Calculated properties

Al(CH3)Cl2 adsorbed on Mo(111) was studied in rev-vdW-DF2, where its minimum adsorbate–surface Al–Mo distance equals 2.68 Å, its minimum adsorbate–surface C–Mo distance equals 2.27 Å, its minimum adsorbate–surface Cl–Mo distance equals 2.48 Å, its aluminum–carbon bond length in the adsorbate equals 2.17 Å, its maximum C–H bond distance in the adsorbate equals 1.11 Å and its maximum Al–Cl bond distance in the adsorbate equals 2.37 Å.